Simulation summary

## CsCl-type RhSm
r2SCAN meta-GGA results
⟨q$_{Bader}$⟩(Sm): 1.42 e
⟨q$_{Bader}$⟩(Rh): -1.42 e

## Sr2VN3 [C2/c]
r2SCAN meta-GGA results
⟨q$_{Bader}$⟩(Sr): 1.50 e
⟨q$_{Bader}$⟩(V): 1.88 e
⟨q$_{Bader}$⟩(N): -1.62 e

## Br$_6$Cs$_2$PbSr [No. 123]
r2SCAN+rVV10 results
⟨q$_{Bader}$⟩(Cs): 0.89 e
⟨q$_{Bader}$⟩(Sr): 1.57 e
⟨q$_{Bader}$⟩(Pb): 1.20 e
⟨q$_{Bader}$⟩(Br): -0.76 e

## Mg2Pd8Ag [C2/m]
r2SCAN meta-GGA results
⟨q$_{Bader}$⟩(Mg): 1.60 e
⟨q$_{Bader}$⟩(Pd): -0.42 e
⟨q$_{Bader}$⟩(Ag): 0.13 e